r2SCAN meta-GGA gives ZrTi2Ni3As in P4/nmm a crystallographic density Dx of 7.32 g/cm3, an energy relative to competing phases of 158 meV atom⁻¹, a crystal binding energy relative to isolated atoms of 5.14 eV/atom and a Fermi-level density of states of 0.76 per eV per atom. r2SCAN meta-GGA gives CoS in P42/mnm a crystallographic density Dx of 4.08 g/cm3, an energy relative to competing phases of 65 meV atom⁻¹ and a crystal binding energy relative to isolated atoms of 4.29 eV/atom. In the lab, CoS (P63/mmc) shows a density of 5.95 g/cm³ and a cohesive energy of 4.1 eV per atom.